Computed values

PET-OMAD-S (machine-learned potential) predicts that the IrNb(001) surface (space group No. 51) (14.5 Å film) has a γ_surf of 2.45 J/m^2.
r²SCAN-L gives the CuRu2Sc3(110) surface (space group No. 123) (6.8 Å film) (remark: doubtful: it includes the strain energy of another functional's geometry) a γ_surf of 1.79 J/m^2.
LDA predicts that the (11-20) surface of Sc2SnN (space group P63/mmc) (6.5 Å film) (remark: doubtful: it includes the strain energy of another functional's geometry) has a γ_surf of 1.73 J/m^2.
vdW-DF-cx gives the (110) surface of Pd8Zn2Sb (space group C2/m) (3.9 Å film) (remark: doubtful: it includes the strain energy of another functional's geometry) a γ_surf of 1.96 J/m^2.
r²SCAN+rVV10 predicts that the Co4LaCaGe4(101) surface (space group No. 123) (7.4 Å film) (remark: doubtful: it includes the strain energy of another functional's geometry) has a γ_surf of 1.72 J/m^2.
SevenNet-l3i5 (machine-learned potential) predicts that the NiNaO6I(11-20) surface (space group No. 149) (7.4 Å film) has a γ_surf of 0.80 J/m^2.
r2SCAN predicts that the NiZr4P(101) surface (space group No. 124) (8.1 Å film) has a γ_surf of 1.80 J/m^2.
r²SCAN+SOC gives the La3PSe2(010) surface (space group No. 12) (12.7 Å film) (remark: doubtful: it includes the strain energy of another functional's geometry) a γ_surf of 1.26 J/m^2.
r2SCAN gives the Ga3Co4Mg(11-20) surface (space group No. 166) (10.1 Å film) a γ_surf of 1.91 J/m^2.
LDA predicts that the Sn3Pd2RhY3(10-10) surface (space group No. 189) (19.5 Å film) (remark: doubtful: it includes the strain energy of another functional's geometry) has a γ_surf of 1.62 J/m^2.
HSE06 predicts that the AlAg2(100) surface (space group No. 15) (7.1 Å film) (remark: doubtful: it includes the strain energy of another functional's geometry) has a γ_surf of 1.00 J/m^2.
LDA predicts that the CoYSi(100) surface (space group No. 129) (9.8 Å film) (remark: doubtful: it includes the strain energy of another functional's geometry) has a γ_surf of 1.80 J/m^2.
MACE-MPA-0 (machine-learned potential) predicts that the (010) surface of MnBSi (space group P21/m) (5.7 Å film) has a γ_surf of 1.71 J/m^2.
PBEsol predicts that the RhNb4(11-20) surface (space group No. 166) (9.1 Å film) has a γ_surf of 2.41 J/m^2.
HISS predicts that the SnFe5(10-10) surface (space group No. 164) (10.6 Å film) (remark: doubtful: it includes the strain energy of another functional's geometry) has a γ_surf of 1.78 J/m^2.
r²SCAN+D3(BJ)+SOC gives the AlW4Se8(001) surface (space group No. 216) (5.1 Å film) (remark: doubtful: it includes the strain energy of another functional's geometry) a γ_surf of 0.60 J/m^2.
MS1 predicts that the Pd2BaGe(11-20) surface (space group No. 166) (13.1 Å film) (remark: doubtful: it includes the strain energy of another functional's geometry) has a γ_surf of 0.83 J/m^2.
EAM (force field) predicts that the (100) surface of AgCu6 (space group Immm) (6.6 Å film) has a γ_surf of 1.36 J/m^2.
HSE06 gives the Ni3Fe2Mn(110) surface (space group No. 38) (6.1 Å film) (remark: doubtful: it includes the strain energy of another functional's geometry) a γ_surf of 1.85 J/m^2.
mBEEF predicts that the Hf2MgS4(001) surface (space group No. 12) (16.4 Å film) (remark: doubtful: it includes the strain energy of another functional's geometry) has a γ_surf of 1.48 J/m^2.
r2SCAN gives the Zn4Cu4Ca(101) surface (space group No. 87) (11.4 Å film) a γ_surf of 1.28 J/m^2.
PBEsol predicts that the (010) surface of PtBi2 (space group Pnnm) (10.2 Å film) has a γ_surf of 0.75 J/m^2.
r2SCAN gives the AlInSc2N4(110) surface (space group No. 99) (6.7 Å film) a γ_surf of 1.03 J/m^2.
r2SCAN gives the IrFe2(001) surface (space group No. 63) (6.0 Å film) (remark: not the ground state; doubtful: it includes the strain energy of another functional's geometry) a γ_surf of 1.26 J/m^2.